Calculated properties

Formula & Space group & Theory & Volume per atom [Å³/atom] \\
\hline
monoclinic MnWO₄(SeO₃) & #14 & r²SCAN+U+rVV10 & 12.1 \\
cubic Mn₃O₂(OH)₂ & #199 & r²SCAN+U & 11.8 \\
trigonal Ti₂Ga₂N & #164 & DFT (r2SCAN) & 13.9 \\
GdS2 & P21/c & DFT (r2SCAN) & 20.7 \\